First-principles data

Formula  Case  Method  Remark  −log K_a at 25 °C
reaction [Co(C₂H₃N₃)₂(H₂O)₄]²⁺ ⇌ [Co(C₂H₂N₃)(C₂H₃N₃)(H₂O)₄]⁺ + H⁺ in aqueous solution  ligand, in any protonation state: 1,2,4-triazole  PBE0-D3(BJ)/SMD//B3LYP-D4 with 12 explicit outer waters  the same calculation in ωB97M-V/SMD missed its lab check; the method's mean absolute error on like measurements is 2.2 log units  6.6